Simulation summary

At the r2SCAN meta-GGA level, K6PuO6 (R-3) shows a μ_Pu of 2.13 μ_B and a μ_O of -0.08 μ_B.
At the r2SCAN meta-GGA level, Mo3Re2C (P4132) shows a minimum molybdenum–carbon bond distance d_min of 2.16 Å and a distance between nearest rhenium atoms of 2.56 Å.
At the r2SCAN+rVV10 level, KInSnCl4 (#107) shows an E(VB) − E(VB−1) of 2.20 eV.
At the r2SCAN+rVV10 level, Ag(NO3)2 (silver dinitrate) (#15) shows a bulk-to-shear modulus ratio of 3.80, a longitudinal acoustic velocity of 3.37 km s⁻¹, a shear-wave speed c_s of 1.49 km s⁻¹, a Debye sound velocity v_D of 1.68 km s⁻¹, a T_D of 209 K and a κ_min of 0.62 W/(m K).